Calculations on Au on Pt's site beside a vacancy of Se in free-standing monolayer 1T-PtSe2 with HSE06 (remark: such values missed their lab check) yield a trap level E$_{t}$ − E$_{v}$ (+1/0) of 0.46 eV, a trap depth E$_{c}$ − E$_{t}$ (+1/0) of 1.52 eV, an ε(+1/0) vs. vacuum of -5.68 eV, a trap level E$_{t}$ − E$_{v}$ (0/−1) of 1.20 eV, a trap depth E$_{c}$ − E$_{t}$ (0/−1) of 0.78 eV and an ε(0/-1) vs. vacuum of -4.93 eV.

Calculations on a Ge-on-Te substitution in zinc-blende ZnTe with G0W0 from r2SCAN + r2SCAN+rVV10 relaxation energies (remark: spin-orbit coupling matters here, and is left out; may be too deep; a doubtful quasiparticle; not converged with the cell's size; not checked against measurements) yield a trap level E$_{t}$ − E$_{v}$ (+1/0) of 0.42 eV.

With rev-vdW-DF2, we obtain for nickel ad-atom on a free-standing single sheet of hexagonal BN (remark: such values missed their lab check) a trap level E$_{t}$ − E$_{v}$ (+1/0) of 0.25 eV, an ε(+1/0) vs. vacuum of -5.72 eV, a trap level E$_{t}$ − E$_{v}$ (0/−1) of 3.86 eV and an ε(0/-1) vs. vacuum of -2.12 eV.

With HSE06 + a hydrogenic model with r2SCAN's band mass, we obtain for F on O's site in cubic SrTiO3 (Pm-3m) (remark: the host's gap is unsure; this method missed its lab check) a trap level E$_{t}$ − E$_{v}$ (+1/0) of 3.33 eV and a trap depth E$_{c}$ − E$_{t}$ (+1/0) of 0.00 eV.

With HISS, we obtain for an Al-on-Hf substitution in monoclinic HfO$_{2}$ (P2$_{1}$/c) (total spin moment of 1 μB in the 0 charge state and 0 μB in the -1 charge state) (remark: the same atoms are lower as another defect; this method missed its lab check) a trap level E$_{t}$ − E$_{v}$ (0/−1) of 1.44 eV and a trap depth E$_{c}$ − E$_{t}$ (0/−1) of 5.14 eV.

With HSE06, we obtain for a Ni-on-C substitution in zinc-blende SiC (remark: less sure for a partly filled d or f shell; this method missed its lab check) a trap level E$_{t}$ − E$_{v}$ (+2/+1) of 1.73 eV, a trap depth E$_{c}$ − E$_{t}$ (+2/+1) of 0.50 eV, a trap level E$_{t}$ − E$_{v}$ (+1/0) of 2.00 eV and a trap depth E$_{c}$ − E$_{t}$ (+1/0) of 0.23 eV.

Calculations on a Ti-on-Si substitution in β-Si$_{3}$N$_{4}$ (minimum-energy configuration at every charge state) with DD-r2SCAN (remark: not checked against measurements) yield a trap level E$_{t}$ − E$_{v}$ (0/−1) of 4.08 eV, a pressure dependence of the (0/-1) level above E$_{V}$, d(E$_{T}$ − E$_{V}$)/dP of 18 meV/GPa and a pressure coefficient of E$_{C}$ − ε(0/-1) of -4 meV/GPa.

With r2SCAN with HSE06 band edges, we obtain for F in an interstitial position in Si$_{2}$ON$_{2}$ (Cmc2$_{1}$) (remark: a lower state may be missing; the host's gap may be too narrow) a trap level E$_{t}$ − E$_{v}$ (+1/0) of 0.87 eV, a trap depth E$_{c}$ − E$_{t}$ (+1/0) of 5.75 eV, a trap level E$_{t}$ − E$_{v}$ (0/−1) of 1.27 eV and a trap depth E$_{c}$ − E$_{t}$ (0/−1) of 5.35 eV.

Calculations on an adatom of Li on free-standing monolayer 1T-SnS2 with r2SCAN+rVV10 (remark: a shallow level, mostly set by the cell's size; depends on the cell's size; such values missed their lab check) yield a trap level E$_{t}$ − E$_{v}$ (+1/0) of 1.55 eV, a trap depth E$_{c}$ − E$_{t}$ (+1/0) of 0.40 eV and an ε(+1/0) vs. vacuum of -5.56 eV.

With r2SCAN with HSE06 band edges, we obtain for an Y-on-Ce substitution in ceria (CeO$_{2}$) (remark: r2SCAN misplaces the host's 4f levels; less sure for a partly filled d or f shell; the host's gap may be too narrow; the carriers probably lie mostly on the host's atoms; this method missed its lab check) a trap level E$_{t}$ − E$_{v}$ (+2/+1) of 0.84 eV, a trap depth E$_{c}$ − E$_{t}$ (+2/+1) of 2.79 eV, a trap level E$_{t}$ − E$_{v}$ (+1/−1) of 0.89 eV and a trap depth E$_{c}$ − E$_{t}$ (+1/−1) of 2.74 eV.

With dielectric-dependent range-separated hybrid r2SCAN, we obtain for Co-for-Pd substitution in suspended single-layer penta-PdSe$_{2}$ (remark: such values missed their lab check) a trap level E$_{t}$ − E$_{v}$ (+1/0) of 0.21 eV, a trap depth E$_{c}$ − E$_{t}$ (+1/0) of 2.60 eV, an ε(+1/0) vs. vacuum of -6.09 eV, a trap level E$_{t}$ − E$_{v}$ (0/−1) of 2.54 eV, a trap depth E$_{c}$ − E$_{t}$ (0/−1) of 0.27 eV and an ε(0/-1) vs. vacuum of -3.76 eV.

Calculations on the complex formed by a F-on-O substitution and H in an interstitial position in theta-Al$_{2}$O$_{3}$ (minimum-energy configuration at every charge state) with r2SCAN (remark: one charge would lose its carrier to a band; not checked against measurements) yield a trap level E$_{t}$ − E$_{v}$ (0/−2) of 5.74 eV, a pressure dependence of the (0/-2) level above E$_{V}$, d(E$_{T}$ − E$_{V}$)/dP of 17 meV/GPa and a pressure coefficient of E$_{C}$ − ε(0/-2) of 28 meV/GPa.

With HSE06, we obtain for an Ag-on-Si substitution in alpha-quartz SiO$_{2}$ (remark: less sure for a partly filled d or f shell; the host's gap may be too narrow) a trap level E$_{t}$ − E$_{v}$ (+2/0) of 1.54 eV, a trap depth E$_{c}$ − E$_{t}$ (+2/0) of 6.29 eV, a trap level E$_{t}$ − E$_{v}$ (0/−1) of 2.41 eV, a trap depth E$_{c}$ − E$_{t}$ (0/−1) of 5.41 eV, a trap level E$_{t}$ − E$_{v}$ (−1/−2) of 4.37 eV and a trap depth E$_{c}$ − E$_{t}$ (−1/−2) of 3.46 eV.

Calculations on Ge on La's site next to a vacancy of O in hexagonal La2O3 (P-3m1) (in its lowest form at each charge) with r2SCAN (remark: its two charges lie on unlike sites or axes; not checked against measurements) yield a trap level E$_{t}$ − E$_{v}$ (+3/+1) of 2.06 eV, a pressure dependence of the (+3/+1) level above E$_{V}$, d(E$_{T}$ − E$_{V}$)/dP of -11 meV/GPa and a pressure coefficient of E$_{C}$ − ε(+3/+1) of 13 meV/GPa.

Calculations on F in an interstitial position in In$_{4}$AsP$_{3}$ (P-43m) (ordered phase of the alloy) with r2SCAN+rVV10 with HSE06 band edges + a hydrogenic model with r2SCAN's band mass (remark: a lower state may be missing) yield a trap level E$_{t}$ − E$_{v}$ (0/−1) of 0.04 eV and a trap depth E$_{c}$ − E$_{t}$ (0/−1) of 1.11 eV.

Calculations on a vacancy of As in free-standing monolayer arsenene (buckled honeycomb) with dielectric-dependent range-separated hybrid r2SCAN (remark: such values missed their lab check) yield a trap level E$_{t}$ − E$_{v}$ (0/−1) of 2.07 eV, a trap depth E$_{c}$ − E$_{t}$ (0/−1) of 1.02 eV and an ε(0/-1) vs. vacuum of -4.23 eV.

Calculations on Mo interstitial within a freestanding 2H-WSe$_{2}$ monolayer with rev-vdW-DF2 (remark: the same atoms are lower as another defect; such values missed their lab check) yield a trap level E$_{t}$ − E$_{v}$ (+1/0) of 0.27 eV, a trap depth E$_{c}$ − E$_{t}$ (+1/0) of 1.33 eV, an ε(+1/0) vs. vacuum of -5.04 eV, a trap level E$_{t}$ − E$_{v}$ (0/−1) of 1.56 eV, a trap depth E$_{c}$ − E$_{t}$ (0/−1) of 0.04 eV and an ε(0/-1) vs. vacuum of -3.75 eV.

With HSE06, we obtain for interstitial Mo in wurtzite AlN (P63mc) (remark: a lower state may be missing; less sure for a partly filled d or f shell; the host's gap may be too narrow; this method missed its lab check) a trap level E$_{t}$ − E$_{v}$ (+3/+2) of 1.73 eV, a trap depth E$_{c}$ − E$_{t}$ (+3/+2) of 3.87 eV, a trap level E$_{t}$ − E$_{v}$ (+2/+1) of 2.71 eV, a trap depth E$_{c}$ − E$_{t}$ (+2/+1) of 2.89 eV, a trap level E$_{t}$ − E$_{v}$ (+1/0) of 3.65 eV and a trap depth E$_{c}$ − E$_{t}$ (+1/0) of 1.95 eV.

Calculations on As on Ta's site in B-Ta2O5 (C2/c) with r2SCAN with HSE06 band edges (remark: the host's gap is unsure; the carriers probably lie mostly on the host's atoms) yield a trap level E$_{t}$ − E$_{v}$ (0/−2) of 3.03 eV and a trap depth E$_{c}$ − E$_{t}$ (0/−2) of 1.71 eV.

With DD-RSH-CAM, we obtain for a Bi-on-Al substitution in Al$_{7}$InN$_{8}$ (Cm) (chemically ordered alloy, 2a site, 4 N neighbors, mean bond length 1.91 Å) (remark: spin-orbit coupling matters here, and is left out) a trap level E$_{t}$ − E$_{v}$ (+2/+1) of 2.18 eV, a trap depth E$_{c}$ − E$_{t}$ (+2/+1) of 3.05 eV, a trap level E$_{t}$ − E$_{v}$ (+1/0) of 2.87 eV and a trap depth E$_{c}$ − E$_{t}$ (+1/0) of 2.36 eV.

With DD-r2SCAN, we obtain for the complex formed by a single vacancy and O in an interstitial position in α-Ge (minimum-energy configuration at every charge state) a trap level E$_{t}$ − E$_{v}$ (−1/−2) of 0.55 eV, a pressure dependence of the (-1/-2) level above E$_{V}$, d(E$_{T}$ − E$_{V}$)/dP of 19 meV/GPa and a pressure coefficient of E$_{C}$ − ε(-1/-2) of 30 meV/GPa.

Calculations on Ge on Se's site in free-standing monolayer InSe with r2SCAN+rVV10 (remark: such values missed their lab check) yield a trap level E$_{t}$ − E$_{v}$ (+2/+1) of -0.34 eV, a trap depth E$_{c}$ − E$_{t}$ (+2/+1) of 2.42 eV, an ε(+2/+1) vs. vacuum of -6.61 eV, a trap level E$_{t}$ − E$_{v}$ (+1/0) of 0.19 eV, a trap depth E$_{c}$ − E$_{t}$ (+1/0) of 1.88 eV and an ε(+1/0) vs. vacuum of -6.08 eV.

With r2SCAN+rVV10, we obtain for free-standing 2H-MoSe$_{2}$ monolayer with an adsorbed Mo atom (remark: the same atoms are lower as another defect; such values missed their lab check) a trap level E$_{t}$ − E$_{v}$ (−1/−2) of 1.93 eV, a trap depth E$_{c}$ − E$_{t}$ (−1/−2) of -0.36 eV and an ε(-1/-2) vs. vacuum of -3.65 eV.

With r2SCAN+rVV10 with HSE06 band edges, we obtain for interstitial Ni in In3AlAs4 (P-43m) (an ordered alloy) (remark: a lower state may be missing; spin-orbit coupling matters here, and is left out; less sure for a partly filled d or f shell) a trap level E$_{t}$ − E$_{v}$ (+1/0) of 0.54 eV and a trap depth E$_{c}$ − E$_{t}$ (+1/0) of 0.50 eV.

Calculations on one Al interstitial in phosphorus-doped silica glass with one P per eight Si (most stable site in each amorphous cell, cell-averaged) with DD-PBE0 on r2SCAN geometries (remark: not checked against measurements; the glass is a bond-switching model; charge or spin leaves the guest in some cells) yield a trap level E$_{t}$ − E$_{v}$ (+1/0) of 5.93 eV.

With r2SCAN, we obtain for O interstitial in amorphous In-Ga-Zn-O (In:Ga:Zn = 5:1:6) (at a site where it rests at charge 0 as a peroxide ion, with O bonded to Zn at 1.97 Å, Zn at 1.99 Å, and O bonded to In at 2.15 Å, In at 2.24 Å) (remark: a learned potential made the glass; not checked against measurements, and a related check on crystals missed; one site in one model) a trap level E$_{t}$ − E$_{v}$ (0/−2) of 0.82 eV.

With DD-RSH-CAM, we obtain for a Cu-on-Mg substitution in Al$_{2}$MgO$_{4}$ spinel (remark: less sure for a partly filled d or f shell; the carriers may be the host's own; a charge may not be stable; the host's gap may be too wide; this method missed its lab check) a trap level E$_{t}$ − E$_{v}$ (+3/+1) of 1.43 eV and a trap depth E$_{c}$ − E$_{t}$ (+3/+1) of 7.80 eV.

Calculations on an Zn atom inserted into amorphous Al$_{3}$O$_{3}$N (most stable site in each amorphous cell, cell-averaged) with r2SCAN+rVV10 on r2SCAN geometries (remark: not checked against measurements; a learned potential made the glass) yield a trap level E$_{t}$ − E$_{v}$ (+2/0) of 2.27 eV.

Calculations on substitutional C on the S site in a freestanding puckered SnS monolayer with rev-vdW-DF2 (remark: its spin or shape changed in this method; such values missed their lab check) yield a trap level E$_{t}$ − E$_{v}$ (+1/0) of 0.03 eV, a trap depth E$_{c}$ − E$_{t}$ (+1/0) of 1.48 eV and an ε(+1/0) vs. vacuum of -4.77 eV.

With HSE06, we obtain for H adatom on a freestanding SnO monolayer (remark: one charge is never the lowest in HSE06 (negative U); such values missed their lab check) a trap level E$_{t}$ − E$_{v}$ (+1/0) of 2.35 eV, a trap depth E$_{c}$ − E$_{t}$ (+1/0) of 1.64 eV, an ε(+1/0) vs. vacuum of -3.75 eV, a trap level E$_{t}$ − E$_{v}$ (0/−1) of 1.94 eV, a trap depth E$_{c}$ − E$_{t}$ (0/−1) of 2.05 eV and an ε(0/-1) vs. vacuum of -4.16 eV.

Calculations on CO on P's site in free-standing monolayer phosphorene with rev-vdW-DF2 (remark: such values missed their lab check) yield a trap level E$_{t}$ − E$_{v}$ (0/−1) of 0.58 eV, a trap depth E$_{c}$ − E$_{t}$ (0/−1) of 0.20 eV and an ε(0/-1) vs. vacuum of -4.58 eV.

With HSE06, we obtain for a substitutional nitrogen impurity (N_O) in an amorphous oxide of In and Zn in the atomic ratio 5:1 (oxygen position formerly bound to one zinc (2.07 Å) and three indium atoms (2.16, 2.19, 2.33 Å)) (remark: a learned potential made the glass; not checked against measurements, and a related check on crystals missed; one site in one model; includes a lasting rearrangement of the glass) a trap level E$_{t}$ − E$_{v}$ (+1/−1) of 1.54 eV.